* LiF (lithium fluoride) (space group I4/mmm, No. 139), neutral point defect v_Li, biaxial ε∥ = -1.6% on (001), 32 atoms/cell: PBEsol+D3(BJ) net spin moment of the cell 1 μB, largest spin moment on one atom 0.091 μB
* Ru9Ir7 (space group P3m1): TPSS density of states within about 0.4 eV of the Fermi level 0.928 states/eV per atom